First-principles data

## MnO(PO4) (space group C2/c)
HSE06 results
size of the largest magnetic moment inside any manganese atomic sphere: 2.58 μB
size of the largest magnetic moment inside any oxygen atomic sphere: 0.83 μB

## chromium aluminum carbide MAX phase
r2SCAN results
chromium 3d density of states at the Fermi energy per eV per chromium atom: 0.78
aluminum 3p density of states at the Fermi energy per eV per aluminum atom: 0.060
carbon 2p density of states at the Fermi energy per eV per carbon atom: 0.081

## orthorhombic CaCl2 (space group Pnnm)
r2SCAN + spin-orbit coupling results
spin splitting of the valence band: 0.00 meV
valence-band spin-splitting coefficient α: 0.00 eV Å
spin splitting ΔCB: 0.00 meV
spin-splitting strength α in the conduction band: 0.00 eV Å

## CsYGeSe3 (space group P21/m)
HSE06 results
theoretical lowest direct bandgap: 1.61 eV
theoretical band gap with SOC: 1.51 eV

## La2YRh2 (space group P4/mbm)
r2SCAN results
nearest-neighbour bond length d(La–Rh): 2.96 angstrom
nearest-neighbour bond length d(Y–Rh): 2.98 angstrom

## CaPt2Sn (space group P63/mmc)
r2SCAN results
Drude plasma frequency: 5.66 eV
Fermi velocity vF (rms): 6.79 ×10⁵ m/s
bulk resistivity × electron mean free path: 11.6 ×10⁻¹⁶ Ω m²
minimum plasma frequency: 4.48 eV
largest principal plasma frequency: 6.16 eV
ρλ along the most favorable axis: 10.1 ×10⁻¹⁶ Ω m²

## LiPr2IrO6 (space group P21/c)
r2SCAN results
largest sphere-integrated spin magnetic moment (4f moments omitted): 0.80 μB
energy of the most stable non-altermagnetic spin configuration with respect to the most stable altermagnetic one: -22 meV per magnetic atom

## La3PdSn3 (space group C2/m)
r2SCAN results
saturation magnetic polarisation Js: 0.041 T
spin polarization at the Fermi level: -55 %

## bismuth selenite (space group P21/c)
r2SCAN results
per-atom electron population of the occupied Bi(6s) states: 1.9
DOS-weighted average of E − E_VBM over occupied Bi 6s states: -7.95 eV
per-atom electron population of the occupied Bi(6p) states: 1.3
DOS-weighted average of E − E_VBM over occupied Bi 6p states: -3.82 eV
per-atom electron population of the occupied Se(4p) states: 2.1
DOS-weighted average of E − E_VBM over occupied Se 4p states: -4.74 eV

## ScIrGe (space group P-62m)
r2SCAN results
real part ε1 of the complex permittivity for 633 nm light: 3.4
imaginary part of the relative permittivity at 633 nm: 16

## Ir2Al8Ge (space group C2/m)
r2SCAN results
reflectance at 450 nm: 59 %
reflectance at 550 nm: 55 %
reflectance at 633 nm: 54 %
reflectance at 650 nm: 53 %

## Sc3RhSi3 (space group C2/m)
r2SCAN results
per-atom electron population of the occupied Sc(3d) states: 1.9
scandium 3d band centre (filled states only, Fermi level at zero): -1.90 eV
per-atom electron population of the occupied Rh(4d) states: 8.4
rhodium 4d band centre (filled states only, Fermi level at zero): -3.30 eV
per-atom electron population of the occupied Si(3p) states: 3.1
silicon 3p band centre (filled states only, Fermi level at zero): -3.25 eV

## ordered Cd0.5Zn0.5Se (space group Pmn21)
r2SCAN+rVV10 results
a-axis hole effective mass: 0.29 m_e
hole effective mass along b: 1.7 m_e
hole mass parallel to the c-axis: 1.7 m_e

## Sc4Ir2Pt (space group R-3m)
r2SCAN results
absorption cross section per particle volume (C_abs/V) for a small sphere immersed in water, 400 to 700 nm: 18 μm²/μm³
absorption cross section per particle volume (C_abs/V) for a small sphere immersed in water, 700 to 1350 nm: 4.7 μm²/μm³

## T-La2CuO4 (space group I4/mmm)
r2SCAN results
absolute value of the nuclear quadrupole coupling constant of copper: 47.7 MHz
maximum copper nuclear quadrupole resonance (NQR) frequency: 23.9 MHz

## Ba6Zn5Ga (space group Cmmm)
r2SCAN results
density of states at the Fermi level: 0.65 per eV per atom

## Rb2AgBrF8 (space group Immm)
HSE06 results
theoretical lowest direct bandgap: 2.86 eV
theoretical band gap with SOC: 2.87 eV

## MgCrB4 (space group Pbam)
r2SCAN results
maximum integrated spin magnetization within an atomic sphere: 1.86 μB
energy of the most stable non-altermagnetic spin configuration with respect to the most stable altermagnetic one: -175 meV per magnetic atom

## Pd2InSi (space group P21/c)
r2SCAN results
width of the hyperbolic region: 0.00 eV
average interband ε₂ between 800 and 2500 nm: 36

## MgVBO4 (space group Cmcm)
r2SCAN+U shifted to the HSE06 gap results
static refractive index n(0): 1.91
high-frequency dielectric constant ε∞: 3.64
n at 589 nm: 1.94
double refraction at long wavelengths: 0.172
589 nm birefringence: 0.198
Abbe no.: 32

## Cs3Bi2UTe6 (space group C2/m)
r2SCAN+rVV10 results
principal EFG component Vzz at the Bi site: -5.60 ×10²¹ V/m²
EFG asymmetry parameter η at the Bi site: 0.02
absolute value of the nuclear quadrupole coupling constant of bismuth: 57.2 MHz
maximum bismuth nuclear quadrupole resonance (NQR) frequency: 9.53 MHz

## TmAcWO6 (space group P312)
r2SCAN shifted to the HSE06 gap results
refractive index at 589 nm (E ⊥ c): 2.09
real part of the refractive index for E ∥ c at 589 nm: 2.04

## Na4CoAuO5 (space group Cmcm)
r2SCAN+U shifted to the HSE06 gap results
refractive index n along [100] at λ = 589 nm: 1.94
refractive index n along [010] at λ = 589 nm: 1.97
real part of the refractive index for E ∥ c at 589 nm: 2.03

## Sc2NiGe (space group P21/m)
r2SCAN results
nearest-neighbour bond length d(Ni–Ge): 2.52 angstrom
nearest-neighbour bond length d(Sc–Ni): 2.67 angstrom